TaVO5 (space group Pnma) by DFT-r2SCAN -> density 4.50 g/cm³, energy above competing phases -44 meV/atom, cohesive energy 6.64 eV/atom
LaRu2Si2N (space group I4/mmm, no. 139) by DFT-r2SCAN -> density 7.10 g/cm³, energy above competing phases 5 meV/atom, cohesive energy 6.14 eV/atom, states at Fermi level 0.22 per eV per atom
AlSiTe (space group R-3m) by optB86b-vdW -> density 3.72 g/cm³, energy above competing phases 3 meV/atom
Cd2ZnSe3 (space group Imm2, no. 44) by DFT-r2SCAN -> density 5.48 g/cm³, energy above competing phases 8 meV/atom, cohesive energy 2.65 eV/atom
Rb2UO4 (space group I4/mmm, no. 139) by r2SCAN+rVV10 -> density 6.02 g/cm³, energy above competing phases -91 meV/atom, cohesive energy 5.60 eV/atom
columbite CaNb2O6 by r2SCAN+rVV10 -> density 4.79 g/cm³, energy above competing phases -36 meV/atom, cohesive energy 6.82 eV/atom [measured: density 4.78 g/cm³ (orthorhombic, single crystal, X-ray density, X-ray diffraction)]
K3Nb6SBr17 (space group C2/c, no. 15) by r2SCAN+rVV10 -> density 4.63 g/cm³, energy above competing phases 2 meV/atom, cohesive energy 3.98 eV/atom
Ag18Bi5WSe18 (space group P3, no. 143) by r2SCAN+rVV10 -> density 7.83 g/cm³, energy above competing phases 117 meV/atom, cohesive energy 3.16 eV/atom, states at Fermi level 0.00 per eV per atom